Simulation summary

According to r2SCAN, LaPtSbO6 [P312] (biaxially strained by -0.8% in the (0001) plane) has an a-axis length of 5.232 Å, a unit-cell edge length c of 5.266 Å, a volumetric mass density of 7.340 g/cc, a mean NN distance of 2.045 Å, a shortest O–neighbor distance in the first coordination shell of 1.994 Å and a maximum first-shell O–neighbour separation r_max of 2.011 Å.